Computed values

hexagonal MnPtGe(11-20) [P-6m2], 4.2 Å slab / MS-B86bl (remark: doubtful: it includes the strain energy of another functional's geometry) / E_surf: 1.3 J m-2
cubic LiMoOsAl(110) [F-43m], 4.3 Å slab / MACE-MPA-0 (machine-learned potential) / E_surf: 1.8 J m-2